{"compound": "wurtzite GaN", "space_group": "P63mc", "system": "F on N's site next to Sc on Ga's site, charge +2", "method": "r2SCAN", "mean Bader charge on 3 N atoms at 2.6 Å from the defect centre [e]": -1.65, "mean Bader charge on 3 Ga atoms at 2.7 Å from the defect centre [e]": 1.60, "Bader effective charge of an individual N atom at a distance of 3.0 Å from the defect center [e]": -1.62, "mean Bader charge on 4 N atoms at 3.3 Å from the defect centre [e]": -1.60, "Bader effective charge of an individual Ga atom at a distance of 3.4 Å from the defect center [e]": 1.62, "mean Bader charge on 2 N atoms at 3.7 Å from the defect centre [e]": -1.60}
{"compound": "AlN", "system": "N–Hf complex (N(i)–Hf(Al)), charge state 0", "method": "r2SCAN", "mean Bader charge on 2 N atoms at 3.8 Å from the defect centre [e]": -2.38, "Bader effective charge of an individual Al atom at a distance of 3.8 Å from the defect center [e]": 2.40, "Bader effective charge of an individual N atom at a distance of 3.9 Å from the defect center [e]": -2.40, "Bader effective charge of an individual Al atom at a distance of 5.8 Å from the defect center [e]": 2.40}
{"compound": "bare monoclinic HfO2(001)", "system": "N atom (bonded to 3 Si) of intact adsorbed trisilylamine, coverage 0.95 per nm²", "method": "r²SCAN on r²SCAN+rVV10 geometries", "remark": "the surface is metastable, as it has a lower form; at best metastable, as a reacted form is lower; a bond of the surface opens", "initial-state Bader charge of N (no core hole) [e]": -2.30, "net Bader charge of the core-ionized nitrogen atom, core-hole charge included [e]": -1.72, "extra electrons in the adsorbate's Bader volumes with the core hole relative to the ground state (overestimate of charge transfer)": 0.18}
{"compound": "BN", "space_group": "F-43m", "system": "C–C complex (C(B)–C(B)), charge 0, atom: N with 2 C at 1.47 Å and 2 B at 1.59 Å, 1.5 Å from the defect", "method": "r2SCAN", "ground-state partial charge on nitrogen from Bader analysis [e]": -1.46, "Δq_Bader(N) relative to the pristine bulk [e]": 0.73}
{"compound": "adsorbate-free cubic-phase TaN(100) with structural distortion", "system": "N atom (bonded to 2 C and Zr, and to Ta of the surface; N-C 1.47 Å, N-Zr 2.40 Å, N-surface Ta 2.31 Å; one of 2 alike) of intact adsorbed ZrCp(NMe2)3, surface coverage 0.65 nm⁻²", "method": "r²SCAN on r²SCAN+rVV10 geometries", "remark": "the thin slab distorts; the surface is metastable, as it has a lower form", "initial-state Bader charge of N (no core hole) [e]": -1.26, "net Bader charge of the core-ionized nitrogen atom, core-hole charge included [e]": -1.20, "extra electrons in the adsorbate's Bader volumes with the core hole relative to the ground state (overestimate of charge transfer)": 0.66}
{"compound": "β-Si3N4(0001) termination carrying 6.0 NH2 + 6.0 NH per nm²", "system": "surface N atom (bonded to 2 H and Si, and to Ti of the adsorbate; donating an H bond to N; level with the adsorbate-free surface's top heavy atom) beside intact adsorbed Ti(OMe)4, surface coverage 0.67 nm⁻²", "method": "r²SCAN on r²SCAN+rVV10 geometries", "initial-state Bader charge of N (no core hole) [e]": -1.63, "net Bader charge of the core-ionized nitrogen atom, core-hole charge included [e]": -1.46}
{"compound": "NiSi2", "space_group": "Fm-3m", "system": "N bound to the Si vacancy, N with 3 Si and 1 Ni neighbors", "method": "r2SCAN", "N Bader charge [e]": -2.18, "nitrogen atomic volume V from Bader partitioning [Å³]": 12.8}